Within r²SCAN, tetragonal Pd7YAs2 (I4/mmm, tetragonal) is found to have a compression modulus of 144 GPa.
orthorhombic Al4La3Si4 (Immm, orthorhombic) was studied in r²SCAN, where its ħω_p (intraband, unscreened) equals 3.50 eV, its minimum unscreened plasma energy over polarizations equals 3.41 eV, its lowest plasmon frequency equals 14.16 eV, its LSPR quality factor −ε′/ε″ (λ = 633 nm) equals 0.36, its fraction of incident sunlight absorbed by an opaque specimen equals 38 % and its visible light transmission (VLT) through a 10 nm film equals 29 %.
tetragonal ZnRh2Y (P4/mmm, tetragonal) was studied in r²SCAN, where its worst-axis ρ0λ equals 18.5 ×10⁻¹⁶ Ω m².
monoclinic TlRb2Cs3Br6 (C2/m, monoclinic) was studied in r2SCAN+rVV10, where its Vzz(Rb) equals 1.20 ×10²¹ V/m², its asymmetry parameter of the electric field gradient at Rb equals 0.19, its Rb NQCC (absolute value) equals 3.88 MHz, its highest Rb NQR frequency equals 1.95 MHz, its Vzz(Tl) equals 1.89 ×10²¹ V/m² and its asymmetry parameter of the electric field gradient at Tl equals 0.14.
orthorhombic UP2S7 (Fddd, orthorhombic) was studied in r2SCAN+rVV10, where its U 6d electron count per atom (filled states) equals 2.3, its U 5f electron count per atom (filled states) equals 2.8, its centroid of the occupied U 5f PDOS (E_VBM = 0) equals -0.74 eV, its P 3p electron count per atom (filled states) equals 2.8, its S 3p electron count per atom (filled states) equals 4.4 and its centroid of the occupied S 3p PDOS (E_VBM = 0) equals -2.94 eV.
Within r²SCAN, monoclinic Ni5Te (C2/m, monoclinic) is found to have a total magnetic moment per atom of 0.00 Bohr magnetons per atom.
Within r²SCAN, orthorhombic Al2GaCuLa (Imm2, orthorhombic) is found to have an ε″ (interband, 3 eV) of 18 and an ε″ (interband, 5 eV) of 8.4.
Within r2SCAN+rVV10, monoclinic C4H10Bi (P21/c, monoclinic) is found to have a first-neighbor distance r(C–H) of 1.09 Å and a first-neighbor distance r(C–Bi) of 2.29 Å.
A15 Nb3Te was studied in r²SCAN, where its mean Bader charge on niobium atoms equals 0.39 e and its mean Bader charge on tellurium atoms equals -1.17 e.
Zr3NiS (Pnma) was studied in r²SCAN, where its first-neighbor distance r(Zr–Ni) equals 2.56 Å and its first-neighbor distance r(Zr–S) equals 2.62 Å.
orthorhombic In5Au4Sr2 (Immm, orthorhombic) was studied in r²SCAN, where its reflectance (λ = 450 nm) equals 70 %, its reflectance (λ = 550 nm) equals 71 %, its reflectance (λ = 633 nm) equals 71 % and its reflectance (λ = 650 nm) equals 71 %.
Within r²SCAN, tetragonal PdRh2Y2 (P4/mbm, tetragonal) is found to have a ħω_p (intraband, unscreened) of 2.96 eV, a minimum unscreened plasma energy over polarizations of 2.64 eV, a lowest plasmon frequency of 10.98 eV, a fraction of incident sunlight absorbed by an opaque specimen of 42 %, a visible light transmission (VLT) through a 10 nm film of 17 % and a width of the hyperbolic region of 0.00 eV.